Computed values

pristine Mo(110), reaction HBpin → C6H12BO2* + H* (by C-H scission; HBpin = pinacolborane), 1.12 nm² supercell; r²SCAN+rVV10; net Bader charge of the reacting C atom at the TS: -0.24 e; net Bader charge of the reacting H atom at the TS: -0.22 e